First-principles data

At the PBEsol on HSE06 geometries level, Ti on Hf's site in HfO2 (Pca21) (charge -2, spin 1, about C1 symmetry, nucleus: O with 3 Hf at 2.11 to 2.17 Å and 1 Ti at 2.19 Å, 2.19 Å from the atom with the most spin) (remark: the electron may be partly the host's own) shows an a_iso(¹⁷O) of 2.34 MHz, an electron–nuclear dipolar coupling constant T for ¹⁷O (A∥ = A_iso + 2T) of 0.67 MHz, a ¹⁷O quadrupole coupling constant of -1.13 MHz and a net unpaired spin inside the atomic Voronoi polyhedron of 0.031 electrons.
At the transition-state theory on HSE06-D3(BJ)//r²SCAN+rVV10 with a ωB97M-V cluster correction level, the reaction O-SiH2(NEt2)* + H2 → O-SiH3* + HNEt2 (co-reactant's ligand exchange; following O-H* + SiH2(NEt2)2 → O-SiH2(NEt2)* + HNEt2; the grafted Si is bonded to one O of the surface) on α-cristobalite SiO₂(101) with a single-silanol density of 4.9 nm⁻² (1.63 nm² cell) (remark: r2SCAN+rVV10 missed its lab check on barriers; a lower path may exist) shows a common logarithm of the reaction rate in s⁻¹ per open site under 1 Torr of reactant gas at 100 °C of -22.7, a common logarithm of the reaction rate in s⁻¹ per open site under 1 Torr of reactant gas at 200 °C of -17.1, a common logarithm of the reaction rate in s⁻¹ per open site under 1 Torr of reactant gas at 300 °C of -13.5 and a common logarithm of the reaction rate in s⁻¹ per open site under 1 Torr of reactant gas at 400 °C of -10.9.